| compound | space group | system | method | result |
|---|---|---|---|---|
| Nb2WSi2 | P4/mbm | spin-orbit: if heavy | the Boltzmann equation for a metal (on r2SCAN's electron-phonon coupling, with PBEsol's spin-orbit correction) | resistivity due to phonon scattering at 300 K, calculated with the r2SCAN functional and any correction for spin-orbit interaction 41.51 μΩ cm; phonon-limited resistivity along the most conductive direction at 300 K 36.82 μΩ cm; resistivity anisotropy ρ_max/ρ_min 1.51; conduction-electron mean free path at 300 K calculated with r2SCAN plus any correction for spin-orbit interaction 3.9 nm; electron Drude lifetime τD at T = 300 K from r2SCAN, with spin–orbit correction if any 7.6 fs; r2SCAN square-wire resistivity ρ (w = 8 nm, T = 300 K, any SOC correction included) 53.6 μΩ cm |
| La3CS2 | Fddd | - | DFT-r2SCAN | r2SCAN square-wire resistivity ρ (w = 8 nm, T = 300 K, any SOC correction included) 71.2 μΩ cm; Drude relaxation time at 300 K 9.1 fs; phonon-limited resistivity at 77 K from the Ziman formula (r2SCAN, including any spin-orbit correction) 7.37 μΩ cm; plasma energy ħω_p (r2SCAN) 3.20 eV; relative increase in electron-phonon resistivity with temperature at 300 K in r²SCAN (spin-orbit correction included, if any) 0.377 % per K; ρ_max/ρ_min over directions (r2SCAN, SOC-corrected where applicable) 1.33 |
| LiBa2In7(112) slab | P-4m2 | - | r2SCAN+rVV10 | surface formation energy 0.72 J m-2 |
| Nb2MoRu | Fm-3m | - | Meep, on r2SCAN | image contrast of the mask's dense lines 90.8 %; mask-induced best-focus difference between two pitches 13.8 nm |